DFT results

PtPb2 (space group I4/mcm)
functional: SevenNet-l3i5 (machine-learned potential)
cell volume per atom: 24.5 Å³/atom

VNiGe (space group P21/m), (001) surface, 13.4 Å film
functional: DFT-r2SCAN
work function: 4.49 eV